According to PBE, the hafnium cobalt nickel silicide HfCoNiSi2 in I-4m2 has a net magnetization of 0.12 μB per atom.